Computed values

| compound | symmetry | case | theory | result |
|---|---|---|---|---|
| MoS<sub>2</sub> (molybdenum sulfide) | - | 2D sheet, +2.4% biaxial strain in its plane | GGA-PBE | valence band maximum below the vacuum level 5.79 eV |
| Fe-Pd-Ag-In compound FePdAgIn | F-43m | - | AM05 | magnetic moment per atom 0.79 Bohr magnetons per atom |